When the (010) surface of Mn5Ga2N (Cmmm) is calculated with DFT (r2SCAN), the work function is 3.68 eV.